First-principles data

[DFT-r2SCAN] monoclinic KAgZrSeS2 [P21/m, no. 11]: mean on site force constant (K) = 26 N/m, mean on site force constant (Ag) = 74 N/m, mean on site force constant (Zr) = 150 N/m, mean on site force constant (Se) = 97 N/m, mean on site force constant (S) = 112 N/m
[r²SCAN+U] orthorhombic Y2FeSbO7 [Imma, no. 74]: mean on site force constant (Y) = 194 N/m, mean on site force constant (Fe) = 231 N/m, mean on site force constant (Sb) = 621 N/m, mean on site force constant (O) = 210 N/m